DFT results

formula & space group & theory & maximum long-time d-shell magnetic moment in the paramagnetic phase [μ_B] & largest instantaneous d-shell magnetic moment [μ_B] & quasiparticle mass enhancement \\
\hline
TaAu$_6$Ni & P4/mmm, tetragonal & PBEsol+DMFT & 0.589 & 1.002 & 1.349 \\